- D019 Co3W (#194), -2% strain applied along the [0001] axis: PBEsol+DMFT maximum long-time d-shell magnetic moment in the paramagnetic phase 0.206 Bohr magnetons, largest instantaneous d-shell moment m_inst 1.456 Bohr magnetons, ratio of the quasiparticle effective mass to the band mass 1.496
- CuTi2ZrO (#140), at the lattice parameters of ZrTi2PdO: PBEsol+DMFT maximum long-time d-shell magnetic moment in the paramagnetic phase 0.311 Bohr magnetons, largest instantaneous d-shell moment m_inst 1.628 Bohr magnetons, ratio of the quasiparticle effective mass to the band mass 1.306